Calculated properties

Calculations on a (001) slab of Al (~12 Å thick, outermost Al replaced by Cu) with LDA yield a work function of 4.47 eV.